First-principles data

At the transition-state theory on ωB97M-V//r²SCAN+rVV10 level, the reaction [C2H3O2]* + HfCl4 → Cl* + [C2H3O2]HfCl3 at a full inhibitor layer of acetic acid (bound by AcOH + OH* → C2H3O2* + H2O; 0.7 per nm²) on methylated amorphous SiO$_{2}$ with 2.8 × 10¹⁴ Si-CH$_{3}$/cm² and 1.4 × 10¹⁴ OH/cm² (SiOCH model) (1.45 nm² cell, gas at 10 Pa) (remark: not checked against measurements; one patch of a glass that a learned potential made; the slab may have a lower form; with estimated vibrations) shows a log10 of the rate constant of the reaction from the adsorbed state in s⁻¹ (250 °C) of -1.2.

According to ωB97M-V//ωB97X-D3(BJ), the gas-phase dissociative ionization e⁻ + MoCl4(NMe2) → MoCl4 + NMe2⁺ + 2 e⁻ (remark: not checked against measurements; a ground state's spin is unsure; the ion is taken intact, though it has a lower isomer) has a thermochemical threshold energy at 0 K of 10.46 eV.

According to r²SCAN + SOC + Boltzmann transport with a constant mean free path, ThCr2Si2-type BaRu$_{2}$As$_{2}$ (r2SCAN structure) (remark: not checked against measurements) has a transverse orbital magnetoresistance Δρ/ρ (averaged over three axes, with field times mean free path at 100 T nm) of 0.39 %, a transverse orbital magnetoresistance Δρ/ρ (averaged over three axes, with field times mean free path at 1000 T nm) of 25 %, a longitudinal orbital magnetoresistance Δρ/ρ (averaged over three axes, with field times mean free path at 100 T nm) of 0.12 % and a longitudinal orbital magnetoresistance Δρ/ρ (averaged over three axes, with field times mean free path at 1000 T nm) of 4.5 %.

According to CCSD(T)//ωB97X-D3(BJ), the gas-phase dissociative electron attachment e⁻ + CH2FCH=CH2 → CH2FCHCH⁻ + H (parent molecule: 3-fluoropropene) (remark: not checked against measurements) has a thermochemical threshold energy at 0 K of 3.54 eV.

According to scalar-relativistic r²SCAN, a single gas-phase pair of neutral Y and Ta atoms (lowest electronic state found, relative to the separate atoms) (remark: not checked against measurements; lacks spin-orbit coupling, which matters here) has an interaction energy (1.8 Å apart) of 2.939 eV, an interaction energy (2 Å apart) of -0.671 eV and an interaction energy (2.2 Å apart) of -1.910 eV.

According to GGA-PBEsol, Ge (Fd-3m) (in shear on (111) along [-1-12], other stresses relaxed) has a true shear stress (at 1.4% shear strain) of 0.58 GPa, a true shear stress (at 3.5% shear strain) of 1.49 GPa, a true shear stress (at 7% shear strain) of 3.06 GPa, a true shear stress (at 10.5% shear strain) of 4.54 GPa, a true shear stress (at 14% shear strain) of 5.93 GPa and a true shear stress (at 17.5% shear strain) of 7.04 GPa.

According to r²SCAN, As-doped 3C-SiC (F-43m, 4.5×10²⁰ cm⁻³, 0.926% of C sites substituted) (periodic array of neutral dopants, at the undoped r2SCAN lattice) (remark: the same calculation in HSE06 missed its lab check) has a change from spin-orbit coupling in the optical effective mass (undoped host with as many electrons in rigid bands) of 0.0 %.

At the ωB97M-V/SMD//B3LYP-D4 level, the Si–N bond-breaking reaction between H$_{2}$PO$_{4}$⁻ and a cluster mimicking silicon nitride (Si(OH)$_{3}$-N(SiH$_{3}$)$_{2}$) under aqueous conditions (3 further explicit waters, etchant at 1 mol/L, associative path) (remark: this method missed its lab check; ωB97M-V's Si-N barriers are far below those from measured etch rates) shows a gas-phase electronic part of the Gibbs energy barrier at 25 °C of -133.1 kJ/mol, a continuum solvation part of the Gibbs energy barrier at 25 °C of 133.2 kJ/mol, a zero-point part of the Gibbs energy barrier at 25 °C of 6.3 kJ/mol, a thermal enthalpy part of the Gibbs energy barrier at 25 °C of -3.8 kJ/mol and an entropic (-TΔS) part of the Gibbs energy barrier at 25 °C of 64.6 kJ/mol.

At the HSE06-D3(BJ)//r²SCAN+rVV10 level, the reaction SiH3(NiPr2) → SiH3* + NiPr2* (dissociative adsorption) on bare β-Si3N4(0001) (1.50 nm² cell) (remark: not checked against measurements) shows a reaction energy (from the separated reactants to the product, at the best site found) of -3.83 eV.

At the r²SCAN level, P at the Cu(111)/β-Si$_{3}$N$_{4}$(0001) coincidence interface (one solute atom per 0.50 nm², matched at 9:1 surface cells, rotated by 0°, Si3N4 strained by -0.3% and -0.3%) (remark: this method missed its lab check; an idealized interface, with no sites tried inside the Si3N4; may not be fully relaxed; the conductor would break within itself first; the fracture surfaces are metastable) shows a Rice-Wang change in the work of separation per solute atom (negative if embrittling) (solute on the Cu fracture surface) of -0.84 eV and a change in the work of separation per area (solute on the Cu fracture surface) of -0.27 J/m².

At the RPBE level, PtCu3 (Pm-3m) shows a lattice constant a of 3.764 Å. Measurements on it find a = 3.68 Å (cP4).

According to ωB97M-V without VV10//ωB97X-D3(BJ), gaseous InH2F (name: fluorodihydridoindium) has a dipole moment of 3.11 D.